Computed values

Formula & Symmetry & Case & Functional & Remark & ⁶⁹Ga isotropic hyperfine coupling [MHz] & Anisotropic part (A∥ − a$_{iso}$)/2 of the ⁶⁹Ga hyperfine interaction [MHz] \\
\hline
beta-Ga2O3 & C2/m & Be on Ga's site next to In on Ga's site, charge +1, spin 1, on the Ga site with 4 O at a mean 1.84 Å and the Ga site with 6 O at a mean 2.00 Å, about C1 symmetry, nucleus: Ga with 6 O at 1.91 to 2.16 Å, 2.16 Å from the atom with the most spin & r²SCAN on HSE06 geometries & the isotropic part lacks core polarization; in a test radical the isotropic part was over 25% off the all-electron value & -18.5 & -0.46 \\
hexagonal gallium(III) nitride & - & (S$_{\mathrm{N}}$ + Ca$_{\mathrm{Ga}}$) complex, charge +1, spin 1/2, about Cs symmetry, nucleus: Ga with 4 N at 1.90 to 2.02 Å, 2.02 Å from the atom with the most spin & HSE06 & the isotropic part lacks core polarization & -64.0 & -2.16 \\